| Crystal | Case | Theory | Remark | Result |
|---|---|---|---|---|
| clean (100) surface of TiN | reaction Hthd → C11H19O2* + H* (by C-H scission, with the H going to the surface's N; Hthd = 2,2,6,6-tetramethyl-3,5-heptanedione (enol)), lateral cell area: 1.78 nm² | r²SCAN+rVV10 | - | Bader charge on the reacting Ti atom in the transition state 1.89 e; Bader charge on the reacting N atom in the transition state -1.73 e; Bader charge on the reacting C atom in the transition state -0.38 e; Bader charge on the reacting H atom in the transition state 0.37 e |
| clean (0001) facet of Co | reaction Ti(NMe2)4 → Ti(NMe2)3* + NMe2* (Ti(NMe2)4 = tetrakis(dimethylamido)titanium), lateral cell area: 0.84 nm² | r²SCAN+rVV10 | crowded by its periodic images; the saddle may be that of another motion | Bader charge on the reacting Ti atom in the transition state 1.89 e; Bader charge on the reacting N atom in the transition state -1.09 e |